Simulation summary

| Compound | Symmetry | Case | Functional | Result |
|---|---|---|---|---|
| Pd3 Pt4 Si1 | I4/mmm, no. 139 | +2.25% shear strain between [110] and [001] | DFT-r2SCAN | mean distance to the nearest neighbour 2.665 Å; shortest distance from Pt to its first shell of neighbours 2.632 Å; longest distance from Pt to its first shell of neighbours 2.849 Å |
| Co2 P2 S1 Se1 | P2$_{1}$, no. 4 | - | PET-OMat-S (machine-learned potential) | bulk modulus 141 GPa |
| As1 La1 Pd1 | I4$_{1}$md, no. 109 | - | r²SCAN+rVV10 | density of states within about 0.2 eV of the Fermi level 0.381 states/eV per atom |
| Al3 As2 Ga1 P2 | Amm2, no. 38 | -0.8% uniaxial strain along [100] | DFT-r2SCAN | volume 21.5 Å³/atom |